First-principles data

At the mBJ level, monoclinic Mg3HgO4 in No. 12 shows a hole mass (harmonic mean over directions) of 1.374 m_e.
At the HSE06 level, trigonal Pt2Al3 in No. 164 shows a lowest optical phonon at the zone centre (negative if imaginary) of 114.5 cm⁻¹.
At the LDA level, tetragonal BaCa2Mg in No. 123 shows a formation energy of -0.02 eV per atom.
At the r2SCAN+SOC level, TaMoN2 in Pmm2 shows a density of states within about 0.2 eV of the Fermi level of 0.373 states/eV per atom and a mean Fermi velocity of 4.502 10⁵ m/s.
According to r2SCAN+D3(BJ), rhombohedral HfNbSnS6 in No. 146 (remark: without LO-TO splitting) has a highest zone-center phonon of 347 cm⁻¹.
At the HISS level, tetragonal yttrium disilicide (-1.5% [100] uniaxial strain) shows a density of states within about 0.2 eV of the Fermi level of 0.258 states/eV per atom, an energy relative to the unstrained cell of 1.645 meV/atom and a uniaxial stress, positive in tension of -2.019 GPa.
At the r2SCAN level, orthorhombic Al3InP3Sb in No. 25 shows an electron effective mass of 0.30 electron masses.
According to HSE06, tetragonal niobium monosulfide in No. 109 has a lowest optical phonon at the zone centre (negative if imaginary) of 167.1 cm⁻¹.
According to r2SCAN+SOC, KNaAl2Po3Te in C2 has a theoretical band gap of 1.15 eV.
According to TASK, rhombohedral Ga3AlB3N7 in No. 160 has a theoretical band gap of 3.83 eV.
According to PBEsol, tetragonal YAu2Sn in No. 139 has a volume of 20.8 Å³ per atom.
According to PET-MAD-S 1.6 (machine-learned potential), cubic TiRuAl2 in No. 216 has a bulk modulus of 164 GPa.